## BeO in the flat-layer P6_3/mmc-type hexagonal structure (planarity imposed), 8.33% of cation sites occupied by Mg, cell and ions relaxed to zero stress, single Be$_{44}$Mg$_{4}$O$_{48}$ SQS cell
HSE06 on r2SCAN+rVV10 geometries results
remark: this method missed its lab check
calculated band gap (counting any defect levels): 7.44 eV

## a-SiO$_{2}$ terminated by OH at an areal density of 4.1 nm⁻², band of the antisymmetric C-H stretch of CH2 bonded to C and N (mixed with the symmetric C-H stretch of CH3 bonded to C; the higher in wavenumber of 2 such; one mode per cell) at the reacting site before the step (O)2Hf(NEtMe)2* + H2O → (O)2Hf(NEtMe)(OH)* + HNEtMe (earlier: Hf(NEtMe)4 binds at O-H and loses NEtMe as HNEtMe, then the grafted group loses NEtMe as HNEtMe to another O-H), in-plane cell area of 1.5 nm²
r2SCAN+rVV10 results
remark: such values missed their lab check in r2SCAN+rVV10; one small patch, and a learned potential made the glass
harmonic wavenumber: 3026 cm-1
anharmonic wavenumber (Morse estimate): 2897 cm-1
harmonic wavenumber with D in place of H: 2242 cm-1

## AlCl3 adsorbed on Al-terminated Al3Ti(110) precovered with 8.6 Br per nm², 1.4 nm² cell
rev-vdW-DF2 results
remark: the surface itself rearranges; the layer has a lower arrangement that the search missed; may include a further rebuilding of the surface
net Bader charge on the adsorbate: -0.03 e
work function change on adsorption: 0.72 eV
highest harmonic wavenumber of the adsorbate: 565 cm-1

## Sn at the bcc Mo Σ11 (113)[1$\bar{1}$0] symmetric tilt boundary, one segregated atom for every 0.99 nm² of boundary
RPBE results
remark: only its sign in r2SCAN was checked against measurements
Rice-Wang change in the work of separation per solute atom (negative if embrittling) (solute left where the cleavage finds it): -1.09 eV

## slab model of the monoclinic HfO$_{2}$ (001) surface (P21/c, free-standing, 6 cation layers), 2×1 cell, bare faces, 1 beryllium in place of hafnium and 1 oxygen vacancy per 53 Å² cell, dopants in the middle layers
r2SCAN+rVV10 results
remark: not checked against measurements; the doped film is only metastable; the k-mesh can miss a band edge
ionisation energy (face with the higher vacuum level): 7.40 eV
ionisation energy (face with the lower vacuum level): 6.43 eV
electron affinity (face with the higher vacuum level): 4.10 eV
electron affinity (face with the lower vacuum level): 3.13 eV
calculated band gap (counting any surface states): 3.30 eV

## all-amorphous Al$_{2}$O$_{3}$-on-In$_{3}$GaZn$_{2}$O$_{8}$ stack, Zn atom (bonded to 4 O at 1.87 to 2.01 Å; 2.2 Å from the defect's centre; 2.6 Å into the amorphous In3GaZn2O8 from the interface) at an O vacancy (charge +2; 1.1 Å into the amorphous In3GaZn2O8 from the interface) in a stack
HSE06 ΔSCF results
remark: atoms' shifts narrowly missed their lab check; one small model of the interface; includes a wider rearrangement of the stack
core-level Zn 2p binding-energy shift (relative to the mean line inside the amorphous In3GaZn2O8 without the defect): 0.79 eV

## amorphous indium gallium zinc oxide with an atomic ratio of In:Ga:Zn = 1:3:6, 21 Ga atoms, non-defective cell, melt-quench realization 8
LAK on r2SCAN geometries results
remark: such values missed their lab check; a learned potential made the glass
mean size of the quadrupole coupling C_Q of ⁷¹Ga (over all): 14.1 MHz
mean size of the quadrupole coupling C_Q of ⁷¹Ga (over the 20 bonded to 4 O): 13.9 MHz

## zinc-blende Si$_{0.5}$Ge$_{0.5}$, missing silicon atom adjacent to tin replacing germanium (VSi–SnGe), an ordered alloy, charge 0, spin 1, about C3v symmetry, nucleus: Si with 3 Ge at 2.39 to 2.44 Å and 1 Sn at 2.70 Å, 4.31 Å from the atom with the most spin, mean of 3 alike
DD-PBE0 on HSE06 geometries results
remark: the ground state is unsure; probably depends on the cell's size
net spin on the atom (in its Voronoi cell): 0.062 electrons